Simulation summary

| crystal | case | method | remark | vibrational frequency in the harmonic approximation [cm⁻¹] | harmonic freq. (deuterated, H → D) [cm⁻¹] |
|---|---|---|---|---|---|
| amorphous SiO2 with 4.1 OH per nm² | band of the O-H stretch of hydrogen-bonded OH bonded to Si (the higher in wavenumber of 2 such; one mode per cell) at the reacting site after the step O-H* + Si(nPr)(OMe)3 → O-Si(OMe)3* + C3H8, 1.5 nm² cell | r2SCAN+rVV10 | such values missed their lab check in r2SCAN+rVV10; one small patch, and a learned potential made the glass; the product may have lower forms | 3497 | 2546 |